Computed values

| compound | symmetry | system | method | remark | result |
|---|---|---|---|---|---|
| ScLuC3N6 | R3 | - | r2SCAN | - | bulk modulus B_0 68 GPa |
| germanium disulfide | I-42d | Mn at the Ge position, site fraction 1/10 | mBEEF | - | total spin moment per cell 3 μB; largest local magnetic moment (spin contribution) 3.238 μB |
| YAu6Al | C2/m | - | r2SCAN | - | DOS within ~0.4 eV of E_F 0.294 states/eV per atom |
| Cu8GaSiGe | Imm2 | - | PBEsol | - | theoretical bandgap energy 0.00 eV |
| palladium silicide | Fm-3m | As at the Si position, site fraction 1/8 | MGGAC | - | DOS within ~0.4 eV of E_F 0.484 states/eV per atom |
| Zn4TaZr5 | P4/mmm | - | HISS | - | theoretical bandgap energy 0.00 eV |
| Ga7PdY2 | P-4m2 | - | rev-vdW-DF2 | - | DOS within ~0.4 eV of E_F 0.314 states/eV per atom |
| Ba2Ca2PBiO | I4mm | neutral Ba monovacancy (14-fold site), 35-atom supercell | r2SCAN | doubtful: the moment doesn't fit the electron count, so bands are partly filled on this k-mesh | total spin moment per cell 1 μB; largest local magnetic moment (spin contribution) 0.283 μB |